| Crystal | System | Method | Remark | Shortest H–Mo bond length between adsorbate and surface [Å] |
|---|---|---|---|---|
| H(ads) on Mo(321) predosed with C to 5.4 atoms per nm² | 1.11 nm² surface supercell | rev-vdW-DF2 | the surface itself rearranges; the layer rearranges into a lower form than its reference; the layer has a lower arrangement that the search missed | 1.89 |